We ran HSE03 on Si3As4 (P31c, no. 159) ((0001)-plane biaxial strain: -2.4%) (remark: doubtful: the step to a band edge, which was taken from another method's bands, may not hold here) and found that its theoretical band gap is 0.58 eV.